Computed values

compound; symmetry; case; functional; remark; result
CsBr2(110) slab; I4/mmm, tetragonal; 10.3 Å thick film; HSE06; -; specific surface energy 0.07 J/m²
TaTi5In2; I4/mmm, tetragonal; -; r2SCAN; -; computed E_gap 0.00 eV
Ni2InGa2(0001) slab; P-3m1, trigonal; 9.7 Å thick film; HSE06; doubtful: it includes the strain energy of another functional's geometry; specific surface energy 1.47 J/m²
manganese ditelluride; P-3m1, trigonal; vanadium dopant on a Mn site, 1 out of 9; HSE03; doubtful: the k-mesh, or the interpolation on it, may be too coarse; cell spin magnetic moment 27.31 μ_B